Computed values

Within TASK, Se on a lattice site in cubic diamond (C) (1/54 substitution) (remark: doubtful: the moment doesn't fit the electron count, so bands are partly filled on this k-mesh) is found to have a total magnetization of the cell of 0.518 Bohr magnetons and a largest atomic spin magnetic moment of 0.086 Bohr magnetons.